Q: What does r2SCAN ΔSCF on HSE06 geometries give for the mean line of the regular Ga atoms inside the amorphous In3GaZn2O8 in a stack of amorphous Al2O3/amorphous In3GaZn2O8 heterostructure (remark: one small model of the interface)?
A: The ΔE_B(Ga 2p) relative to GaCl3(g) (solid from E_VBM of a-In3GaZn2O8, gas from E_vac) is -10.17 eV.

Task: estimate the r2SCAN ΔSCF on HSE06 geometries result for the mean line of the regular Ga atoms inside the GaN in a stack of (0001) GaN capped with Al2O3 (remark: one small model of the interface; the glass has partly ordered).
Answer: Ga 2p core-level shift vs. GaCl3 gas (solid BE from the GaN VBM, gas BE from the vacuum level) -10.53 eV

Task: estimate the r2SCAN ΔSCF on HSE06 geometries result for the mean line of the regular Ga atoms inside the β-Ga2O3 in a stack of a-Al2O3 on (-201)-oriented β-Ga2O3 (remark: one small model of the interface; the glass has partly ordered).
Answer: difference of the Ga 2p binding energy from that of gaseous GaCl3 (the solid's counted from the valence band maximum of β-Ga2O3, and the gas's from the vacuum level) -10.65 eV

Task: estimate the HSE06 ΔSCF result for the mean line of the regular Ga atoms inside the Al0.25Ga0.75N in a stack of polar-oriented Al0.25Ga0.75N with Si3N4 overlayers (remark: one small model of the interface).
Answer: Ga 2p core-level shift vs. GaCl3 gas (solid BE from the Al0.25Ga0.75N VBM, gas BE from the vacuum level) -11.27 eV

Task: estimate the HSE06 ΔSCF result for the mean line of the regular Ga atoms inside the amorphous InGaZn4O7 in a stack of amorphous HfO2 on amorphous InGaZn4O7 (remark: one small model of the interface).
Answer: ΔE_B(Ga 2p) relative to GaCl3(g) (solid from E_VBM of a-InGaZn4O7, gas from E_vac) -11.08 eV

Task: estimate the HSE06 ΔSCF result for the mean line of the regular Ga atoms inside the β-Ga2O3 in a stack of a-SiO2 on (001)-oriented β-Ga2O3 (remark: one small model of the interface).
Answer: difference of the Ga 2p binding energy from that of gaseous GaCl3 (the solid's counted from the valence band maximum of β-Ga2O3, and the gas's from the vacuum level) -11.60 eV

Task: estimate the PBEsol ΔSCF on HSE06 geometries result for the mean line of the regular Ga atoms inside the In0.5Ga0.5As in a stack of pseudomorphic In0.5Al0.5As on In0.5Ga0.5As(001) (remark: one small model of the interface; the alloy is an ordered stand-in).
Answer: Ga 2p core-level shift vs. GaCl3 gas (solid BE from the In0.5Ga0.5As VBM, gas BE from the vacuum level) -9.05 eV

Task: estimate the HSE06 ΔSCF result for the mean line of the regular Ga atoms inside the amorphous InGaZnO4 in a stack of amorphous HfO2/amorphous InGaZnO4 heterostructure (remark: one small model of the interface).
Answer: ΔE_B(Ga 2p) relative to GaCl3(g) (solid from E_VBM of a-InGaZnO4, gas from E_vac) -11.14 eV

Q: What does PBEsol ΔSCF on HSE06 geometries give for the mean line of the regular Ga atoms inside the GaN in a stack of Al0.25Ga0.75N grown pseudomorphically on GaN(0001) (remark: one small model of the interface; the alloy is an ordered stand-in)?
A: The Ga 2p core-level shift vs. GaCl3 gas (solid BE from the GaN VBM, gas BE from the vacuum level) is -10.24 eV.

Q: What does HSE06 ΔSCF give for the mean line of the regular Ga atoms inside the GaAs in a stack of HfO2 on GaAs(110) (remark: one small model of the interface)?
A: The Ga 2p core-level shift vs. GaCl3 gas (solid BE from the GaAs VBM, gas BE from the vacuum level) is -9.64 eV.

Task: estimate the HSE06 ΔSCF result for the mean line of the regular Ga atoms inside the In0.5Ga0.5As in a stack of Al2O3 on In0.5Ga0.5As(001) with As termination (remark: one small model of the interface; the alloy is an ordered stand-in).
Answer: Ga 2p core-level shift vs. GaCl3 gas (solid BE from the In0.5Ga0.5As VBM, gas BE from the vacuum level) -9.56 eV